Calculated properties

| Compound | Symmetry | Case | Theory | Density of electronic states g(E) within roughly 0.4 eV on either side of the Fermi level [states/eV per atom] |
|---|---|---|---|---|
| orthorhombic ZrTiAs₂Te₂ | Imm2 | As_Ti×, 30-atom cell | DFT-HSE06 | 0.241 |